DFT (PBEsol) predicts that the (11-20) surface plane of trigonal Cu1 F6 Li1 Na1 in P312 (7.5 Å thick film) (remark: doubtful: this method may have relaxed the cell to another structure than the given one) has a surface energy of 0.5 J/m².

PET-OMat-S (machine-learned potential) predicts that the (010) surface plane of monoclinic In1 La1 O3 in P21/m (4.1 Å thick film) has a surface energy of 0.7 J/m².

DFT (PBEsol) predicts that the (001) surface plane of orthorhombic B1 Ca2 F1 N2 in Pnma (9.9 Å thick film) has a surface energy of 0.8 J/m².

HSE06 hybrid DFT gives the (110) surface plane of tetragonal Fe4 Ru1 Zr5 in P4/mmm (4.5 Å thick film) (remark: doubtful: it includes the strain energy of another functional's geometry) a surface energy of 1.7 J/m².

r2SCAN+D4 predicts that the (010) surface of B3NPAs in Cm (4.4 Å film) has a surface energy of 1.1 J/m².

BEEF-vdW predicts that the (10-10) surface plane of trigonal Ni1 Pd1 Sn2 in P-3m1 (3.5 Å thick film) (remark: doubtful: it includes the strain energy of another functional's geometry) has a surface energy of 1.0 J/m².

PET-OMat-S (machine-learned potential) gives the (110) surface plane of tetragonal Ir3 Mg1 Nb2 in P4/mmm (8.3 Å thick film) a surface energy of 2.2 J/m².

r2SCAN+SOC gives the (11-20) surface plane of hexagonal Pt2 Si1 Sr1 in P6222 (10.3 Å thick film) (remark: doubtful: it includes the strain energy of another functional's geometry) a surface energy of 1.4 J/m².

SG4 predicts that the (001) surface plane of monoclinic Br1 Li1 O2 Po1 in P21/m (7.2 Å thick film) (remark: doubtful: it includes the strain energy of another functional's geometry) has a surface energy of 0.7 J/m².

r2SCAN meta-GGA gives the (001) surface plane of tetragonal V1 W2 in I4/mmm (13.9 Å thick film) a surface energy of 4.5 J/m².

DFT (PBEsol) gives the (010) surface plane of monoclinic C2 Si1 Ta1 in Cm (4.9 Å thick film) a surface energy of 2.1 J/m².

PET-OMat-S (machine-learned potential) gives the (100) surface plane of monoclinic Ag1 F6 Fe1 K1 in C2 (5.9 Å thick film) a surface energy of 0.3 J/m².

MS-B86bl gives the (001) surface of SrOsO3 in C2/m (16.4 Å film) (remark: doubtful: it includes the strain energy of another functional's geometry) a surface energy of 0.9 J/m².

PET-MAD-S 1.6+D3(BJ) (machine-learned potential) predicts that the (110) surface plane of chalcopyrite LiAlTe2 (11.2 Å thick film) has a surface energy of 0.5 J/m².

HSE06 hybrid DFT gives the (101) surface of Fe8Sn in I4/mmm (12.9 Å film) (remark: doubtful: it includes the strain energy of another functional's geometry) a surface energy of -1.5 J/m².

vdW-DF3-opt2 predicts that the (010) surface plane of orthorhombic Ge1 S2 in Fdd2 (9.4 Å thick film) (remark: doubtful: it includes the strain energy of another functional's geometry) has a surface energy of 0.3 J/m².